Formula	Symmetry	System	Functional	Remark	Result
AlFeMgO4	Imma, no. 74	neutral vacancy on the Mg sublattice, 28-atom cell	HSE06	-	calculated largest spacing between adjacent energy levels near the Fermi level 1.875 eV; calculated occupied-unoccupied gap 1.038 eV; cell spin magnetic moment 0.000 μ_B; largest single-site spin moment (m_max) 4.148 μ_B
CrCsTe2	R3m, no. 160	neutral vacancy on the Cs sublattice, 28-atom cell	revTPSS	doubtful: the moment doesn't fit the electron count, so bands are partly filled on this k-mesh	calculated largest spacing between adjacent energy levels near the Fermi level 0.577 eV; calculated occupied-unoccupied gap 0.000 eV